DFT results

crystal; case; theory; remark; binding energy offset of the zinc 2p3/2 photoemission peak from the substrate's own peak [eV]
ZnO(10-10) (wurtzite, clean surface); "surface Zn atom (bonded to 3 O, and to Cl of the adsorbate; 0.1 Å below the adsorbate-free surface's top heavy atom; one of 2 alike) beside intact adsorbed HfCl4, coverage = 0.75/nm2"; HSE06 ΔSCF on r²SCAN+rVV10 geometries; its lab check passed, but had no case like this; 1.04